Crystal; System; Theory; Remark; Result
P31c Si3N4(10-10) on Fm-3m Rh(110); -; r²SCAN+rVV10; this method missed its lab check; cross-plane DC dielectric constant of the film 7.85
Fd-3m LuIr2(100) on Pnma CaSnO3(100); -; r²SCAN+rVV10 with HSE06 band edges; this method failed a lab check: a barrier's change between two metals on one substrate; "n-type barrier height 0.57 eV; p-type barrier height 3.64 eV"
tetragonal CdZnTe2 (100) [zincblende (110)] covered by cubic GaSb (110), lattice match 2; -; r²SCAN+rVV10; -; "work of separation per unit interface area 1.00 J m-2; shortest interfacial contact distance 2.62 Å; interface dipole potential step -0.02 eV"
a-Ta0.7Zr0.3O2.35/GaN insulator-semiconductor interface; -; r²SCAN with hybrid band edges; "a learned potential made the glass; this method failed a lab check: barrier for electrons"; conduction band offset (CBO, barrier for electrons) 1.293 eV
film of Ru (0001) on B-ended NbB2 (0001) (aluminium diboride type); -; r²SCAN+rVV10; -; "interface separation energy 5.07 J m-2; work of adhesion (limited to the metal's work of cohesion) 5.07 J m-2; contact angle θ 56 °; interfacial distance 1.86 Å"
tetragonal ZnCN2 (110) covered by tetragonal TaAs (103); -; r²SCAN+rVV10; this method failed a lab check: work of separation; work of separation per unit area 0.49 J m-2
P63/mcm Zr5Al3C(10-10) on P21/c Ca3WO6(010); -; r²SCAN+rVV10; -; "shortest interfacial contact distance 1.76 Å; interface dipole barrier 1.27 eV"
single-layer MoSe2 covered by cubic SrF2 (110); -; r²SCAN+rVV10; "an idealized interface; this method failed its lab check"; "inverse interface capacitance (electronic response only) 9.4 m²/F; additional equivalent oxide thickness (EOT) with clamped ions 3.2 Å"
Bi in place of N at the interface of AlN on GaN(0001); 2.85×10¹⁴ per cm²; DFT-r2SCAN; -; "dopant energy on the N sublattice deep inside GaN, relative to the primary interface site -0.01 eV; ΔE (replacing N in GaN atomic layer 6, with respect to the main interface site) 0.00 eV; ΔE vs. main interface site (N site, GaN atomic layer 4) 0.00 eV; solute energy relative to the main interface site (substituted for N, second atomic layer on the GaN side) 0.01 eV; dopant energy on the N sublattice deep inside AlN, relative to the primary interface site 2.09 eV"
a-SiO2/largely crystalline HfO2 with a mixed BO_x–InO_x layer (75% B, 25% In); -; r²SCAN with HSE06's opening; a learned potential made the glass; calculated slab band gap 4.637 eV
MoSTe/WSi2N4 van der Waals heterostructure; -; HSE06 with r²SCAN's spin-orbit shift; -; "calculated E_g(WSi2N4) 2.730 eV; calculated E_g(MoSTe) 1.490 eV"
Pbca HfO2(010) on Im-3m W(100); -; r²SCAN+rVV10; "an idealized interface; this method failed its lab check"; "inverse interfacial capacitance density in the static limit -1.1 m²/F; interface contribution to EOT (relaxed ions) -0.4 Å"
4H SiC (11-20) covered by trigonal CaSb2O6 (10-12); -; r²SCAN+rVV10 with HSE06 band edges; -; "valence band offset ΔE_v (positive if lower in SiC) -3.84 eV; conduction band offset ΔE_c (positive if lower in SiC) -2.18 eV"
tetragonal ZnSnSb2 (110) covered by cubic GaN (110); -; r²SCAN+rVV10 with HSE06 band edges; -; "valence band offset ΔE_v (positive if lower in ZnSnSb2) -2.08 eV; conduction band offset ΔE_c (positive if lower in ZnSnSb2) 0.57 eV"
tetragonal Ga2AsP (100) [zincblende (110)] covered by cubic Ge (110), lattice match 3; -; r²SCAN+rVV10; this method missed its lab check; "valence band offset ΔE_v (positive if lower in Ga2AsP) 0.71 eV; conduction band offset ΔE_c (positive if lower in Ga2AsP) -0.31 eV"
I4mm BaSrTi2O6(100) [perovskite (110)] on F-43m ZnS(110); -; r²SCAN+rVV10; -; "work of separation per unit area 0.58 J m-2; shortest interfacial contact distance 1.99 Å; interface dipole barrier -1.23 eV"